Calculated properties

Q: What does DD-r2SCANH with spin-orbit coupling give for monoclinic indium orthoniobate?
A: The calculated band gap is 5.62 eV.

Q: What does r2SCAN+U give for LiLa4CoO8 (space group C2/m)?
A: The E_f is -3.16 eV atom⁻¹.

Q: What does HSE06 with spin-orbit coupling give for trigonal PdBrF (space group P3m1, trigonal)?
A: The offset of the lowest direct bandgap above the fundamental bandgap (HSE06 hybrid functional with spin–orbit interaction) is 0.24 eV and the HSE06 band gap reduction due to spin-orbit coupling is 0.04 eV.

Task: estimate the HSE06 result for orthorhombic RbPbCl₂F (space group Amm2, orthorhombic).
Answer: calculated minimum direct energy gap 3.69 eV, crystallographic density D_x 4.04 g/cm³ and decomposition energy ΔE_d (compound minus competing phases) 42 meV atom⁻¹